{"compound": "bixbyite indium sesquioxide", "system": "Mn at the In position (Mn_In), In site of C2 symmetry, q = +2, 2 unpaired e⁻, no free-carrier scattering, n_d = 1×10²⁰ cm⁻³", "method": "r²SCAN + T-matrix and Boltzmann transport", "remark": "this method missed its lab check on dopants that give free carriers; leaves out scattering by the defect's spin or reorientation; sensitive to a small gap between the defect's levels", "phonon thermal conductivity at 300 K with the defect's mass mismatch but unchanged force constants [W m⁻¹ K⁻¹]": 13.1}
{"compound": "the gas-phase dissociative ionization e⁻ + MgH(NEt2) → MgH + NEt2⁺ (rearranged) + 2 e⁻", "method": "B2GP-PLYP-D3(BJ)//ωB97X-D3(BJ)", "remark": "not checked against measurements", "reaction threshold energy from thermochemistry at 0 K [eV]": 8.14}
{"compound": "YAG (yttrium aluminum garnet)", "system": "Rh at the Al position (Rh_Al), site 16a, first coordination shell 6 × O, average site–O distance 1.92 Å", "method": "DFT-r2SCAN", "remark": "the spin is unsure", "Rh local moment for q = +3 (PAW sphere) [μB]": 1.38, "Rh local moment for q = +2 (PAW sphere) [μB]": 1.19, "Rh local moment for q = +1 (PAW sphere) [μB]": 0.72, "Rh local moment for q = -1 (PAW sphere) [μB]": 0.82, "Rh local moment for q = -2 (PAW sphere) [μB]": 1.72}
{"compound": "the reaction Cu(hfac)(cod)* → Cu(CF3C(O)CC(CF3)O)(cod)* + H* on Al-terminated θ-CuAl2(001) precovered with 1.6 CH3CH(CH2)CH3 per nm²", "system": "1.83 nm² cell, cod: 1,5-cyclooctadiene, hfac: hexafluoroacetylacetonate", "method": "harmonic transition-state theory on optB88-vdW//rev-vdW-DF2", "remark": "the same calculation in rev-vdW-DF2 missed its lab check on clean surfaces' barriers; the layer has a lower arrangement that the search missed; the layer rearranges into a lower form than its reference; may be too fast, as any rise to the separated fragments isn't counted", "log10 of the reactive sticking probability at 300 °C, assuming no blocking by the layer": 0.0}
{"compound": "non-crystalline Ga2O3", "system": "reaction Ga-O + HCl → Ga-Cl + H-O of one molecule with one Ga-O bond, a single typical 1.84 Å bond between the attacked Ga (bound to 4 O) and the leaving O (bound to 3 Ga, angles to the bond 114° and 114°)", "method": "r²SCAN+rVV10", "remark": "this method missed its lab check on reaction energies; a learned potential made the glass; other bonds change too; the search is unsure in glasses with a metal; the molecule falls apart with no barrier; the attacked bond doesn't fully break", "energy change on reaction, starting from the free gas and the gas-free glass (negative when favoured) [eV]": 0.77}
{"compound": "calcium and tungsten co-doped Hf0.5Zr0.5O2, antipolar orthorhombic phase (Pbca), at 3.12% and 3.12% of cation sites, respectively", "system": "cell and ions relaxed to zero stress, single Hf15Zr15CaWO64 SQS cell", "method": "HSE06 on r²SCAN+rVV10 geometries", "remark": "not checked against measurements", "energy relative to the polar o-phase (Pca2_1) [meV per formula unit]": -9.8}
{"compound": "amorphous Al2O3/amorphous InGa3Zn2O8 heterostructure", "system": "Ga atom (bonded to 4 O at 1.92 to 2.09 Å and 1 Zn at 2.56 Å; 1.6 Å from the defect's centre; 5.4 Å into the amorphous InGa3Zn2O8 from the interface) at an O vacancy (charge 0; 6.5 Å into the amorphous InGa3Zn2O8 from the interface) in a stack", "method": "r²SCAN ΔSCF on HSE06 geometries", "remark": "atoms' shifts narrowly missed their lab check; one small model of the interface", "Ga 2p BE shift vs. the same atom without the defect [eV]": -0.48}
{"compound": "diamond-cubic Ge", "space_group": "Fd-3m", "system": "Ga on Ge's site next to N on Ge's site, at the measured lattice, charge -1, spin 1/2, about C3v symmetry, nucleus: Ge with 4 Ge at 2.45 to 2.46 Å, 8.27 Å from the atom with the most spin, mean of 6 alike", "method": "DFT-HSE06", "remark": "the cell is far too small for this state; sensitive to the k-mesh", "atomic spin population (Voronoi partitioning) [electrons]": 0.008, "s-projected spin magnetization within the atom's PAW sphere [electrons]": 0.003, "PAW-sphere p spin population of the atom [electrons]": 0.001}
{"compound": "TiN", "space_group": "Fm-3m", "system": "Bi migration by the vacancy mechanism, on N's site, paired with a vacancy of N", "method": "optB86b-vdW on r²SCAN geometries", "remark": "not checked against measurements; activation energies built on it missed their lab check", "migration barrier in all three dimensions [eV]": 2.92, "energy of the highest solute–vacancy exchange transition state above the lowest-energy solute–vacancy pair [eV]": 1.96}
{"compound": "aluminium nitride", "system": "Ti–H defect pair (Ti_Al–H_i), charge -2, spin 1, about Cs symmetry, nucleus: Al with 4 N at 1.80 to 1.91 Å, 3.15 Å from the atom with the most spin, mean of 2 alike", "method": "r²SCAN on HSE06 geometries", "e²qQ/h of ²⁷Al [MHz]": -6.13, "atomic spin population (Voronoi partitioning) [electrons]": 0.010}
{"compound": "Br-covered W(110) at a coverage of 10.6 Br atoms/nm², starting from the clean surface", "system": "removal of one surface atom as WBr(g), lateral cell area of 0.85 nm²", "method": "RPBE//r²SCAN+rVV10", "remark": "not checked against measurements; an upper bound", "E_removal (easiest site found, any ligands from the surface) [eV]": 6.37}
{"compound": "α-quartz silicon dioxide", "space_group": "P3_221", "system": "Hf–Hf defect pair (Hf_Si–Hf_Si), charge +1, spin 1/2, about C1 symmetry, nucleus: Hf with 4 O at 1.90 to 2.08 Å, part of the defect, 2.08 Å from the atom with the most spin", "method": "DFT-HSE06", "remark": "the isotropic part lacks core polarization", "principal component of A(¹⁷⁷Hf) with the smallest absolute value [MHz]": -17.1, "principal component of A(¹⁷⁷Hf) with the second-largest magnitude [MHz]": -28.9, "¹⁷⁷Hf principal hyperfine coupling constant (largest in magnitude) [MHz]": -30.5}
{"compound": "the product complex of the gas-phase ligand exchange YCl3 + SiH2I2 → YCl2I + SiH2ClI", "system": "singlet", "method": "ωB97X-D3(BJ)", "entropy relative to the separated reactants at 298 K and 1 bar [J/(mol K)]": -164.1, "length of the extra yttrium-iodine bond connecting the two reaction partners [angstrom]": 3.12, "bond order (Mayer) of the additional Y···I bonding interaction between the reactants": 0.32, "Hirshfeld charge of the first reactant fragment [e]": -0.14}
{"compound": "zinc(II) oxide", "system": "N–Si defect pair (N_O–Si_Zn), ground-state configuration in each charge state", "method": "DFT-r2SCAN", "remark": "not checked against measurements", "lowest principal elastic dipole moment at charge +1 and E_F = E_v (positive sign: defect expands the lattice) [eV]": -2.9, "second-largest principal value of the elastic dipole tensor P_ij at q = +1 with the Fermi level at the valence band edge (positive sign for expansion) [eV]": -2.6, "maximum eigenvalue of the elastic dipole tensor P_ij for q = +1 and E_F = E_VBM (positive = expansive) [eV]": -2.4}
{"compound": "SiF2 on the Mo/Si-terminated (110) surface of tetragonal MoSi2", "method": "RPBE//rev-vdW-DF2", "remark": "the same calculation in rev-vdW-DF2 missed its lab check", "adsorption energy E_ads (negative = bound) [eV]": -1.68, "ΔE_form with HF, SiH4 and H2 gases as the energy reference [eV]": -2.56}
{"compound": "amorphous ternary oxide containing gallium and zinc in a mole ratio of 5 to 1", "system": "O atom (bonded to 3 Ga at 1.86 to 1.98 Å), defect-free quenched configuration #3", "method": "LAK on r²SCAN geometries", "remark": "such values missed their lab check; a learned potential made the glass; the sign means little, as η is near 1", "C_Q(¹⁷O) [MHz]": -4.85}
{"compound": "Ca4Ti3O10 in the Ruddlesden-Popper structure", "system": "(001) film at +2% biaxial strain, space group Pc, the ideal Ruddlesden-Popper cell's axes a ≤ b, single domain at 0 K and fixed strain", "method": "r²SCAN+rVV10 with PBEsol's Born charges and ε∞", "remark": "this method missed its lab check; the Ruddlesden-Popper cell can't hold tilts that may lower it; the cell is polar, so this may be a frozen ferroelectric's response", "mean static dielectric constant ε_0": 63.7, "static dielectric constant perpendicular to the film": 29.3, "total (electronic + ionic) dielectric constant along a": 80.8, "zero-frequency dielectric constant for E ∥ b": 80.8, "static permittivity ε_c": 29.3}
{"compound": "the reaction Ru(acac)2(CO)2* → Ru(acac)2(CO)* + CO* on Ru(10-15) precovered with 5.9 CO per nm²", "system": "1.69 nm² cell, acac: acetylacetonate", "method": "optB88-vdW//rev-vdW-DF2", "remark": "the same calculation in rev-vdW-DF2 missed its lab check on clean surfaces' barriers", "forward barrier E_a,fwd, referenced to the adsorbed reactant [eV]": 0.04}
{"compound": "a-InGaZnO (In:Ga:Zn = 3:1:1)", "system": "In atom (with a share of the trapped electrons; neighbours O at 2.17, 2.22, 2.26, 2.29 and 2.34 Å; nearest metal In at 2.86 Å; 1.82 Å from the defect) at an O vacancy with one H 2.8 Å away (charge -1; as H on metal; the missing O was bonded to 3 In; the metals nearest to the vacant site are In at 1.6 Å, In at 1.8 Å, In at 2.3 Å, In at 3.2 Å and Ga at 3.6 Å)", "method": "LAK ΔSCF on r²SCAN geometries", "remark": "not checked against measurements; a learned potential made the glass; it may ionize in a larger cell; metals trap two of the electrons, and in HSE06 such forms are almost never as stable as charge +1; without the cell's charged background, about 0.2 eV higher per unit of positive charge", "In 3d BE shift vs. mean In BE of the defect-free film [eV]": -0.36}
{"compound": "zinc(II) sulfide", "space_group": "F-43m", "system": "P replacing S at a full screw dislocation, Burgers vector 1/2⟨110⟩, line along ⟨110⟩, core structure: shuffle set, in the middle of a six-membered ring, one defect per 15.2 Å of line", "method": "dielectric-dependent r²SCAN hybrid on r²SCAN geometries", "remark": "the same calculation in r2SCAN missed its lab check in Si", "E_b to the dislocation (q = -1, E_b > 0 attractive) [eV]": 0.15}
{"compound": "interstitial H in amorphous In-Ga-Zn oxide (In:Ga:Zn = 1:2:1)", "system": "171-atom sample no. 3", "method": "HISS + transition-state theory with r²SCAN prefactors", "remark": "a learned potential made the glass; the activation energy is too high, to judge by measurements", "log10 diffusion coefficient (cm²/s) of the defect with charge +1 at T = 100 °C": -17.2, "log10 diffusion coefficient (cm²/s) of the defect with charge +1 at T = 200 °C": -13.9, "log10 diffusion coefficient (cm²/s) of the defect with charge +1 at T = 300 °C": -11.7, "log10 diffusion coefficient (cm²/s) of the defect with charge +1 at T = 400 °C": -10.1}
{"compound": "unmodified MgO (100) surface", "system": "ordered monolayer of the amine C18H39N (R-NH2 → RNH2*, R = octadecyl), areal density 3.79 nm⁻², 1-molecule supercell", "method": "BEEF-vdW on rev-vdW-DF2 geometries", "remark": "not checked against measurements", "SAM formation energy per molecule vs the unfunctionalized surface and gas-phase precursor (negative if exothermic) [eV]": -1.51}
{"compound": "single N atom on free-standing graphene with a 5-7-7-5 (Stone-Wales) defect", "method": "HSE06-D3(BJ) on r²SCAN+rVV10 geometries", "remark": "r2SCAN+rVV10 missed the one such barrier measured; bonds of the sheet break open; only between two bound sites, not for getting free; leaving the opening costs more; partly strain, at r2SCAN+rVV10's lattice constant", "through-sheet barrier measured from the most strongly bound site [eV]": 2.37}
{"compound": "non-crystalline SiO2 with 1 mol of OH per 6 mol of Si (simulation cell Si36O75H6)", "system": "reaction Si-O + CH3OH → Si-OCH3 + H-O of one molecule with one Si-O bond, one bond selected for low E_product, r = 1.61 Å, θ(Si–O–Si) = 141°, nearest neighbors of attacked Si: 4 O, of leaving O: 2 Si", "method": "PBE0-D3(BJ) on r²SCAN+rVV10 geometries", "remark": "the same calculation in r2SCAN+rVV10 missed its lab check on reaction energies; the glass is a bond-switching model", "energy change on reaction, starting from the free gas and the gas-free glass (negative when favoured) [eV]": -0.62}
{"compound": "Si–H bond cleavage in the silicon cluster model Si(SiH3)3-H by OH⁻ in aqueous solution", "system": "etchant at 1 mol/L, no additional explicit waters, associative path", "method": "r²SCAN-D4/SMD//B3LYP-D4", "remark": "this method missed its lab check; no saddle was found, so a constrained structure stands in for it; with so few waters the separated reactants lie too high, so the etchant seems too reactive", "Gibbs energy of activation Δ‡G for TS1 measured from the isolated reactants (formation of the Si-O bond, 25 °C) [kJ mol⁻¹]": 26.6}
{"compound": "SiH2I on TaSi2(10-12) with Si termination and an Br precoverage of 7.9 per nm²", "system": "simulation cell of 1.53 nm² in the surface plane", "method": "rev-vdW-DF2", "remark": "the surface itself rearranges; the layer rearranges into a higher form than its reference, and a lower one may exist; an adsorbed state may be short-lived; the layer has a lower arrangement that the search missed; may include a further rebuilding of the surface", "net adsorbate charge (Bader partitioning of the electron density) [e]": 0.06, "adsorption-induced work function change [eV]": -0.06, "maximum harmonic vibrational wavenumber of the adsorbate [1/cm]": 2197}
{"compound": "monoclinic HfO2", "space_group": "P21/c", "system": "Al on Hf's site next to Zr on Hf's site, charge -1, atom: O with 1 Al at 1.94 Å, 1 Zr at 2.09 Å and 1 Hf at 2.14 Å, 1.9 Å from the defect", "method": "DFT-r2SCAN", "net Bader charge on O in the ground state [e]": -1.40, "Δq_Bader(O) relative to the pristine bulk [e]": -0.11}
{"compound": "C substituting for O, with H added, near the a-Al2O3/a-In3GaZn2O8 interface", "system": "0.3 Å deep in a-Al2O3, measured from interface 1", "method": "HISS", "remark": "one site in one model; includes a wider rearrangement of the stack; an unsure charge correction; the passivant doesn't stay bonded at the defect; not checked against measurements", "binding energy E_b referenced to an isolated H atom, positive for a bound state, for the Fermi level at the valence band maximum of amorphous In3GaZn2O8 [eV]": 6.10, "E_b(H) at E_F = midgap of a-In3GaZn2O8 (vs. free H atom, E_b > 0 means bound) [eV]": 4.51, "binding energy with respect to atomic H (positive = exothermic binding) at E_F = E_C of amorphous In3GaZn2O8 [eV]": 3.67}
{"compound": "a-InGaZnO (In:Ga:Zn = 1:1:2)", "system": "Zn atom (bonded to 4 O; 3.77 Å from the defect) at an O vacancy (charge +2; the missing O was bonded to 2 In, 1 Ga and 1 Zn; nearest metals In at 2.3 Å, Zn at 2.5 Å, Ga at 2.8 Å, In at 2.8 Å and Ga at 3.0 Å)", "method": "DFT-r2SCAN", "remark": "not checked against measurements; a learned potential made the glass; without the cell's charged background, about 0.2 eV higher per unit of positive charge; with the core hole its sign may differ", "ΔE_B(Zn 1s, initial state) with respect to the pristine-film Zn average [eV]": -0.12, "change in the atom's initial-state Zn 1s binding energy on introducing the defect [eV]": -0.08}
{"compound": "the gas-phase protolysis Ru(MeCp)2 + HCl → Ru(MeCp)Cl + MeCpH", "system": "MeCpH: 1-methylcyclopentadiene", "method": "transition-state theory with Eckart tunneling on PW6B95-D3(BJ)//ωB97X-D3(BJ)", "remark": "the same calculation in ωB97M-V missed its lab check on rates", "log10 of the high-pressure-limit rate constant (cm³ molecule⁻¹ s⁻¹) at 100 °C": -32.7, "log10 of the high-pressure-limit rate constant (cm³ molecule⁻¹ s⁻¹) at 200 °C": -28.0, "log10 of the high-pressure-limit rate constant (cm³ molecule⁻¹ s⁻¹) at 300 °C": -25.4, "log10 of the high-pressure-limit rate constant (cm³ molecule⁻¹ s⁻¹) at 400 °C": -23.5}
{"compound": "gaseous FeCl2(CO)3", "system": "name: tricarbonyldichloroiron", "method": "G0W0@ωB97X-D3(BJ)//ωB97X-D3(BJ)", "remark": "not checked against measurements; a ground state's spin is unsure", "electron binding energy of occupied level 7, numbered downward from the highest with degenerate levels taken together [eV]": 10.9, "electron binding energy of occupied level 8, numbered downward from the highest with degenerate levels taken together [eV]": 11.1, "electron binding energy of occupied level 9, numbered downward from the highest with degenerate levels taken together [eV]": 11.7, "electron binding energy of occupied level 10, numbered downward from the highest with degenerate levels taken together [eV]": 11.9, "electron binding energy of occupied level 11, numbered downward from the highest with degenerate levels taken together [eV]": 12.1, "electron binding energy of occupied level 12, numbered downward from the highest with degenerate levels taken together [eV]": 12.3}
{"compound": "hafnium zirconate", "space_group": "Pc", "system": "Mg–H defect pair (Mg_Hf–H_i), overall spin moment 1 μB when the defect charge is +2, 0 μB when it is +1, metastable arrangement when it is +1", "method": "r²SCAN + one-dimensional multiphonon theory with HSE06 coupling", "remark": "one charge would lose its carrier to a band; the host also self-traps holes; from an extrapolated curve; such values missed their lab check badly, and real capture can be far faster", "σ_p (direct multiphonon, 300 K, q = +1) [cm²]": 7.6e-22}